Calculated properties

| Compound | Space group | System | Functional | Remark | Result | experiment |
|---|---|---|---|---|---|---|
| wurtzite BP | - | lithium substituting for boron, site fraction 1/24 | DFT-HSE06 | - | calculated largest gap near E$_{F}$ 1.302 eV; calculated highest occupied to lowest unoccupied eigenvalue gap 0.000 eV | undoped BP (adamantine, F-43m): band gap = 2.0 eV (300 K) |
| Zr3TiO8 | P-43m | N substituting for O (4-fold site), 12.5% N | DFT-r2SCAN | - | calculated largest gap near E$_{F}$ 2.915 eV; calculated highest occupied to lowest unoccupied eigenvalue gap 0.000 eV | - |
| CdZn$_{3}$SnO$_{6}$ | R3m | neutral cadmium-on-zinc antisite (site 3 of 3), simulation box of 33 atoms | CAM-B3LYP | - | calculated largest gap near E$_{F}$ 3.425 eV; calculated highest occupied to lowest unoccupied eigenvalue gap 3.425 eV | - |
| Ga4TeSeS2 | - | 2D slab | DFT (LDA) | - | calculated largest gap near E$_{F}$ 1.396 eV; calculated highest occupied to lowest unoccupied eigenvalue gap 1.396 eV | - |
| Na$_{2}$MnTeO$_{6}$ | R3 | selenium substituting for oxygen (3-fold site), site fraction 1/24 | DFT-HSE06 | - | calculated largest gap near E$_{F}$ 2.646 eV; calculated highest occupied to lowest unoccupied eigenvalue gap 2.646 eV; net spin magnetic moment per cell 12 μ_B; largest local spin magnetic moment μ$_{spin}$ 2.844 μ_B | - |
| Mg$_{2}$Hg$_{3}$Zn$_{2}$Te$_{7}$ | Cm | antimony substituting for tellurium (site 5 of 7), doped with 4.76% antimony | DFT-PBEsol | - | calculated largest gap near E$_{F}$ 0.378 eV; calculated highest occupied to lowest unoccupied eigenvalue gap 0.000 eV | - |
| Al$_{8}$As$_{3}$Sb$_{5}$ | Pm | neutral arsenic-on-antimony antisite (site 1 of 4), simulation box of 64 atoms | DD-RSH-CAM | - | calculated largest gap near E$_{F}$ 1.509 eV; calculated highest occupied to lowest unoccupied eigenvalue gap 1.509 eV | - |
| chalcopyrite CuAlS$_{2}$ | I$\bar{4}$2d | nickel substituting for aluminum, site fraction 1/8 | DFT-HSE06 | doubtful: the run may have ended in a false, metastable or unconverged electronic or spin state | calculated largest gap near E$_{F}$ 1.549 eV; calculated highest occupied to lowest unoccupied eigenvalue gap 0.000 eV; net spin magnetic moment per cell 1 μ_B; largest local spin magnetic moment μ$_{spin}$ 1.044 μ_B | undoped CuAlS2 (chalcopyrite, I-42d): band gap = 3.5 eV (298 K) |
| RbSnCl$_{3}$ | R$\bar{3}$ | neutral vacant rubidium site, simulation box of 30 atoms | DD-RSH-CAM | - | calculated largest gap near E$_{F}$ 4.252 eV; calculated highest occupied to lowest unoccupied eigenvalue gap 1.053 eV; net spin magnetic moment per cell 1 μ_B; largest local spin magnetic moment μ$_{spin}$ 0.155 μ_B | - |
| In$_{5}$GaP$_{6}$ | P1 | silicon substituting for phosphorus (site 2 of 3), site fraction 1/18 | r2SCAN+SOC | - | calculated largest gap near E$_{F}$ 1.070 eV; calculated highest occupied to lowest unoccupied eigenvalue gap 0.000 eV | - |
| NaLi$_{2}$BiBr$_{6}$ | R3 | - | B1WC | - | calculated largest gap near E$_{F}$ 4.336 eV; calculated highest occupied to lowest unoccupied eigenvalue gap 4.336 eV | - |
| Cu$_{2}$ZnSiSSe$_{3}$ | P1 | - | GW (G₀W₀@r2SCAN) | - | calculated largest gap near E$_{F}$ 1.351 eV; calculated highest occupied to lowest unoccupied eigenvalue gap 1.351 eV | - |